[LAK on r2SCAN geometries] amorphous Ga2O3 (a-Ga2O3), O atom (of a hydroxyl; neighbours Ga at 1.87 Å (which has 4 O), Ga at 1.96 Å (5 O); H at 0.986 Å; 0.99 Å from the defect) at interstitial H (charge -1; as a hydroxyl; nearest metals Ga at 2.5 Å, Ga at 2.5 Å, Ga at 2.7 Å, Ga at 2.9 Å and Ga at 3.1 Å) (remark: such values missed their lab check; a learned potential made the glass; metals trap two of the electrons): quadrupole coupling C_Q of ¹⁷O = 7.88 MHz, field-gradient asymmetry η = 0.46
[HSE06 on r2SCAN geometries] amorphous InGaZnO4 generated with a cooling rate of 270 K/ps, O atom (neighbours Ga at 1.87 Å (which has 4 O), In at 2.15 Å (4 O), In at 2.21 Å (6 O), In at 2.54 Å (6 O); 3.45 Å from the defect) at an O vacancy holding one H (charge 0; as H on metal; the missing O was bonded to 1 In, 1 Ga and 2 Zn; nearest metals Ga at 1.8 Å, Zn at 1.9 Å, Zn at 2.2 Å, In at 2.4 Å and Zn at 3.4 Å) (remark: a learned potential made the glass; it may ionize in a larger cell; this form is never the stable one in HSE06): net s spin on the atom (in its PAW sphere) = 0.008 electrons, net p spin on the atom (in its PAW sphere) = 0.039 electrons
[RPBE ΔSCF on r2SCAN+rVV10 geometries] bare (110)-oriented tungsten surface, Cl atom (in Cl3W; bonded to W, and to 2 W of the surface) of the adsorbed product of the step WCl4* → WCl3* + Cl* (earlier: WCl5 dissociates at its bond to Cl), adsorbate coverage of 0.88 per nm² (remark: its lab check passed, but had no case like this; the product may have lower forms): core-level Cl 2p3/2 binding energy (from the Fermi level, calibrated to one measured line) = 199.53 eV
[r2SCAN+rVV10] one Cl atom on free-standing monolayer 1H-MoS2 with two S vacancies, one in each face and as close as they can be, where it lands: size of the largest atomic moment that opposes the main one (in its PAW sphere) = 0.14 μB, size of the largest atomic moment (in its PAW sphere) = 0.52 μB
[ωB97X-D3(BJ)] the gas-phase protolysis TaI5 + CH3SH → Ta(CH3S)I4 + HI: Ta-I distance (reacting bond in the first reactant) = 2.61 Å, Ta-I Mayer bond order (reacting bond in the first reactant) = 1.26, Hirshfeld charge on the Ta in the first reactant = 0.34 e, H-S distance (reacting bond in the second reactant) = 1.34 Å, H-S Mayer bond order (reacting bond in the second reactant) = 0.98
[PW6B95-D3(BJ)//ωB97X-D3(BJ)] gas-phase protolysis Cu(dmap)2 + CH3OH → Cu(CH3O)(dmap) + Hdmap, Hdmap: 1-dimethylamino-2-propanol, dmap: 1-dimethylamino-2-propoxide (remark: the same calculation in ωB97M-V missed its lab check on activation energies; the saddle lies below the separated products): activation enthalpy at 298 K (from separated reactants, doublet path) = -4.6 kJ/mol
[rev-vdW-DF2] SiHI2 adsorbed on Si-terminated TaSi2(10-12) precovered with 3.9 N(CH3)2 per nm², 1.53 nm² cell (remark: this method missed its lab check on clean surfaces; the layer rearranges into a higher form than its reference, and a lower one may exist; an adsorbed state may be short-lived): change in adsorption energy from the clean surface (positive if weaker) = 1.11 eV
[ωB97M-V/SMD//B3LYP-D4 with 12 explicit outer waters and a learned potential's vibrations] aqueous conversion of [V(C6H4O2)(H2O)4]⁺ (octahedral, triplet, ligand bound by 2 phenolic O) to [V(C6H5O2)(OH)(H2O)3]⁺ (octahedral, triplet, ligand bound by 1 phenolic O and 1 phenolic OH, protonated at coordinated phenolic O), balanced by liquid water; ligand, in any protonation state: catecholate (remark: not checked against measurements; unsure by about 10 kJ/mol): standard Gibbs energy change at 25 °C = 34.0 kJ/mol
[r2SCAN+rVV10] wurtzite Al0.67Sc0.33N(0001) capacitor with short-circuited Mo(110) electrodes, 8 cation planes thick, ordered alloy with zigzag chains of the rarer cation, bcc Mo strained to fit the film, abrupt single-domain model, with Pt in place of the metal of the electrode's first plane at its top interface, polarized away from the top interface, at the interface that the polarization points away from (remark: not checked against measurements; an electrode reconstructed): areal density of contacts from the film's N to the electrode's Pt = 10.9 per nm², shortest length of contacts from the film's N to the electrode's Pt = 2.13 Å, mean length of contacts from the film's N to the electrode's Pt = 2.28 Å, areal density of contacts from the film's Al to the electrode's Pt = 8.4 per nm², shortest length of contacts from the film's Al to the electrode's Pt = 2.75 Å, mean length of contacts from the film's Al to the electrode's Pt = 2.96 Å
[DD-r2SCAN] 3C-silicon carbide [F-43m, #216], B(C), total spin moment of 2 μB in the +1 charge state and 1 μB in the 0 charge state (remark: such barriers missed their lab check, and real ones can be far lower): classical capture barrier from the configuration-coordinate curves (hole capture at charge 0) = 0.00 eV, Marcus capture barrier (hole capture at charge 0) = 0.00 eV
[HSE06 on r2SCAN geometries] a-InGaO (In:Ga = 1:5), O atom (bonded to 1 In and 2 Ga; 2.79 Å from the defect) at an O vacancy (charge +2; the missing O was bonded to 1 In and 2 Ga; nearest metals Ga at 1.9 Å, In at 2.2 Å, Ga at 2.3 Å, Ga at 3.2 Å and Ga at 3.3 Å) (remark: such values missed their lab check; a learned potential made the glass): quadrupole coupling C_Q of ¹⁷O = 6.16 MHz
[DFT (PBEsol)] CuAl2 [I4/mcm], randomly placed W atoms on Al sites, 2.9 per 100 lattice sites, or 4% of the Al sites: typical distance from W to the nearest W = 4.98 Å, typical distance from W to the nearest Cu = 2.67 Å, typical distance from W to the nearest Al = 2.58 Å, typical distance from Cu to the nearest Cu = 2.38 Å, typical distance from Cu to the nearest Al = 2.52 Å, typical distance from Al to the nearest Al = 2.70 Å